Calculations on the electron-induced heterolytic cleavage SbOF3 → SbF3⁺ + O⁻ in the gas phase with PBE0-D3(BJ)//ωB97X-D3(BJ) (remark: not checked against measurements) yield a thermochemical threshold at 0 K of 12.32 eV. With r2SCAN+rVV10, we obtain for atomic Cl adsorbed on W(110), with half a layer of O in threefold hollows (2×1) (coverage 0.88 per nm²) a Bader charge on the adsorbate (net, positive for electron loss) of -0.55 e, a work function change upon adsorption of 0.00 eV and an adsorbate spin magnetic moment from Hirshfeld partitioning (absolute value) of 0.00 μB. Calculations on the conversion of adsorbed CHC(C)O and adsorbed oxygen into adsorbed CC(C)O and adsorbed OH on Ru(10-15) with optB88-vdW//rev-vdW-DF2 (remark: not checked against measurements) yield a surface reaction energy ΔE, each adsorbate in its own cell of 0.46 eV. With HSE06 on r2SCAN+rVV10 geometries, we obtain for La-doped tetragonal (P42/nmc) ZrO2 with La on 6.25% of cation sites and compensating vacancies on 1.56% of O sites (coherent with the (111) plane of the polar phase at +1% biaxial strain, in its own most stable orientation, one SQS supercell (Zr30La2O63)) (remark: not checked against measurements) a theoretical E_g (counting any defect levels) of 5.55 eV. Calculations on the reaction [C6H6N]* + Mo(NtBu)2(NMe2)2 → NMe2* + [C6H6N]Mo(NtBu)2(NMe2)* (Mo(NtBu)2(NMe2)2 = bis(tert-butylimido)bis(dimethylamido)molybdenum) at a full inhibitor layer of aniline (bound by aniline → C6H6N* + ½ H2; 2.6 per nm²), less one molecule per cell, on pristine Mo(110) (1.54 nm² supercell) with rev-vdW-DF2//r2SCAN+rVV10 (remark: not checked against measurements; an unconfirmed saddle) yield a ΔE_TS (vs. separated reactants) of -0.63 eV and a surface reaction barrier starting from the adsorbed state of 0.28 eV. With LAK on r2SCAN geometries, we obtain for an O atom (bonded to 3 In and 1 Zn; 2.86 Å from the defect) at interstitial H (charge -1; as H on metal; nearest metals Zn at 1.8 Å, In at 1.8 Å, Zn at 3.0 Å, Ga at 3.0 Å and In at 3.0 Å) in amorphous In-Ga-Zn oxide (In:Ga:Zn = 2:1:2) (remark: such values missed their lab check; a learned potential made the glass; usually not the lowest form at this charge; includes a lasting rearrangement of the glass) a ¹⁷O NMR quadrupolar coupling parameter C_Q of 1.12 MHz. Calculations on a C atom (bonded to H and 2 C; one of 3 alike) of intact adsorbed pyridine on clean (-111) face of HfO2 in the monoclinic phase (adsorbed at a surface density of 0.76 × 10¹⁴ per cm²) with r2SCAN ΔSCF on r2SCAN+rVV10 geometries (remark: its lab check passed, but had no case like this) yield a C 1s core-level binding energy (CLBE, from the surface's pre-adsorption vacuum level, aligned to one measured peak) of 290.90 eV. Calculations on the gas-phase protolysis RuCp2 + N2H4 → Ru(NH2NH)Cp + CpH with ωB97M-V//ωB97X-D3(BJ) (remark: this method missed its lab check on transition metals' reaction enthalpies) yield a 298 K reaction enthalpy of 233.7 kJ/mol, a reaction free energy ΔG at 100 °C and 1 bar of 215.2 kJ/mol, a reaction free energy ΔG at 200 °C and 1 bar of 210.6 kJ/mol, a reaction free energy ΔG at 300 °C and 1 bar of 206.1 kJ/mol and a reaction free energy ΔG at 400 °C and 1 bar of 201.6 kJ/mol. With DD-RSH-CAM, we obtain for a Li(Al) center in cubic AlAs a double acceptor level (−/2−) above E_v of 0.81 eV and a double acceptor level (−/2−) below E_c of 1.43 eV. With r2SCAN meta-GGA, we obtain for Mg-doped wurtzite ZnO with Mg on 16.7% of cation sites ((0001)-oriented film at -3% epitaxial strain, biaxial, one Zn40Mg8O48 special quasirandom structure, uniform switching through the hexagonal layered (h-BN-type) phase) a spontaneous polarisation along c, taken as half the switched charge of 96.7 μC/cm². Calculations on the reaction [C5H7O2]* + RuCp2 → C5H5* + [C5H7O2]Ru(C5H5) (RuCp2 = bis(cyclopentadienyl)ruthenium) at a full inhibitor layer of acetylacetone (enol) (bound by Hacac + NH2* → C5H7O2* + NH3; 3.4 per nm²) on amorphous Si3N4 with 4.3 NH2 and 4.3 NH per nm² (1.16 nm² cell, gas at 10 Pa) with transition-state theory on optB88-vdW//r2SCAN+rVV10 (remark: not checked against measurements; from a constrained structure, not a true saddle; its edge-sharing tetrahedra may be unusually reactive; one patch of a glass that a learned potential made; the final products' energy is unknown; the slab has a lower form; with estimated vibrations) yield a log10(net TOF / s⁻¹) at 150 °C, without competing reactions of -73.2, a log10(net TOF / s⁻¹) at 250 °C, without competing reactions of -59.3 and a log10(net TOF / s⁻¹) at 350 °C, without competing reactions of -49.9. Calculations on O(ads) on bare Ni(100), atomic adsorption (adsorbate surface density 1.04 × 10¹⁸ m⁻²) with r2SCAN+rVV10 yield a length of the shortest adsorbate-to-surface O-Ni bond of 1.94 Å.